Calculated properties

C4H4I2HgN2 (C2/c) (lattice parameters set to C4H4Br2HgN2 values) was studied in GLLB-SC, where its harmonic average of the effective mass of holes over crystal directions equals 0.459 m0.
La2TaNbO8 (C2) was studied in SCAN (remark: doubtful), where its harmonic average of the effective mass of holes over crystal directions equals 1.933 m0.
Zn4S2SeTe (Pm) (-2.4% (001) biaxial strain) was studied in DFT-PBEsol, where its harmonic average of the effective mass of holes over crystal directions equals 0.283 m0, its energy relative to the unstrained structure equals 9.648 meV/atom and its mean in-plane normal stress in the tension-positive convention equals -2.949 GPa.
VCoSi (F-43m) was studied in r²SCAN+rVV10 (remark: doubtful), where its harmonic average of the effective mass of holes over crystal directions equals 0.727 m0.
Within DFT-PBEsol, CoIn2TiO6 (R3) (+0.75% (0001) biaxial strain) (remark: doubtful: the gap is so narrow that the bands may be inverted) is found to have a harmonic average of the effective mass of holes over crystal directions of 4.483 m0.
C14H10Ga2Cl4O4 (P-1) was studied in vdW-DF3-opt2 (remark: doubtful), where its harmonic average of the effective mass of holes over crystal directions equals 4.951 m0.
RbMgAuTe2 (I-4m2) was studied in WC (remark: doubtful), where its harmonic average of the effective mass of holes over crystal directions equals 0.781 m0.
BaLi4Bi2 (R-3m) was studied in DFT-r2SCAN, where its harmonic average of the effective mass of holes over crystal directions equals 0.260 m0.
Within DFT-PBEsol, Ca3WO6 (tricalcium tungstate) (P21/c) (+1.5% (100) biaxial strain) (remark: doubtful) is found to have a harmonic average of the effective mass of holes over crystal directions of 4.199 m0.
Within DFT-PBEsol, Na2InBiBr6 (R3) is found to have a harmonic average of the effective mass of holes over crystal directions of 0.651 m0.
Within OFR2, HgAsP (R3m) is found to have a harmonic average of the effective mass of holes over crystal directions of 0.272 m0.
orthorhombic Bi2Se3 (Pnma) (+0.75% biaxial strain in the (001) plane) was studied in DFT-PBEsol (remark: doubtful), where its harmonic average of the effective mass of holes over crystal directions equals 0.310 m0. Experiment gives unstrained Bi2Se3 (R-3m) a hole mass of 0.12 m_e.
AuAgC4P4 (P2/c) was studied in DFT-PBEsol (remark: doubtful), where its harmonic average of the effective mass of holes over crystal directions equals 1.147 m0.
Within DFT-r2SCAN, La2NOCl (P3m1) (remark: doubtful) is found to have a harmonic average of the effective mass of holes over crystal directions of 3.981 m0.
Mg5SSeTe3 (R3m) (+1.2% uniaxial strain along [1-100]) was studied in DFT-r2SCAN, where its harmonic average of the effective mass of holes over crystal directions equals 0.564 m0, its energy relative to the unstrained structure equals 0.577 meV/atom and its applied uniaxial stress (σ > 0 for tension) equals 0.533 GPa.
LiCuS (Cmcm) was studied in DFT-r2SCAN, where its harmonic average of the effective mass of holes over crystal directions equals 0.367 m0.
W2S3Se (Cm) (+2.4% (100) biaxial strain, out-of-plane dimension fixed) was studied in rev-vdW-DF2, where its harmonic average of the effective mass of holes over crystal directions equals 0.677 m0, its energy relative to the unstrained structure equals 17.26 meV/atom and its mean in-plane normal stress in the tension-positive convention equals 6.049 GPa.
CdNiC2O6 (R-3) was studied in DFT-r2SCAN, where its harmonic average of the effective mass of holes over crystal directions equals 1.810 m0 and its maximum spin magnetic moment on a single atom equals 1.714 μB.
BaMg2P2O8 (P-3) (-3% (0001) biaxial strain, out-of-plane dimension fixed) was studied in DFT-PBEsol (remark: doubtful), where its harmonic average of the effective mass of holes over crystal directions equals 4.582 m0.
Within TASK, orthorhombic cadmium diphosphide is found to have a harmonic average of the effective mass of holes over crystal directions of 0.548 m0.
Within DFT-r2SCAN, LuTaO4 (lutetium orthotantalate) (I41/a) is found to have a harmonic average of the effective mass of holes over crystal directions of 2.018 m0.
NaC2N3 (Pnma) was studied in DFT-r2SCAN (remark: doubtful), where its harmonic average of the effective mass of holes over crystal directions equals 3.673 m0.
Within PBEsol+D3, K2PbBr6 (I4/m) (remark: doubtful) is found to have a harmonic average of the effective mass of holes over crystal directions of 1.150 m0.
Within DFT-PBEsol, C4H10 (P21/c) (P = 3 GPa) (remark: doubtful) is found to have a harmonic average of the effective mass of holes over crystal directions of 5.188 m0.
Within TASK, MgCdZn2O4 (Pmm2) (remark: doubtful) is found to have a harmonic average of the effective mass of holes over crystal directions of 0.965 m0.
CsRbF4 (I41/amd) was studied in DFT-PBEsol (remark: doubtful), where its harmonic average of the effective mass of holes over crystal directions equals 0.893 m0.
NO2 (nitrogen(IV) oxide) (P-1) (P = 4.5 GPa) was studied in rVV10 (remark: doubtful), where its harmonic average of the effective mass of holes over crystal directions equals 0.945 m0.
NaNbI5Cl (P1) was studied in DFT-PBEsol, where its harmonic average of the effective mass of holes over crystal directions equals 0.505 m0.
Within v2-sregTM, YGaO3 (R3c) is found to have a harmonic average of the effective mass of holes over crystal directions of 2.330 m0.
Within optB88-vdW, C6H14O5 (C2) (P = 3 GPa) is found to have a harmonic average of the effective mass of holes over crystal directions of 2.154 m0.
C4H8N2O4 (C2/m) (shear strain of +2.4% between the [100] and [010] directions) was studied in DFT (LDA) (remark: doubtful), where its harmonic average of the effective mass of holes over crystal directions equals 5.686 m0.
Within rVV10, C6F4Br2 (P21/c) is found to have a harmonic average of the effective mass of holes over crystal directions of 2.025 m0.